Simulation summary

| formula | case | functional | remark | bond distance of the new Cl–Hf bond in the final state [Å] |
|---|---|---|---|---|
| amorphous HfO2 (6.7 F nm⁻²) | ligand transfer F* + CCl4 → Cl* + CFCl3, which hands Cl to a top Hf atom (originally bonded to 5 F and 1 O), 1.19 nm² surface cell | r2SCAN+rVV10 | one patch of a glass that a learned potential made; the surface is metastable, as it has a lower form | 2.35 |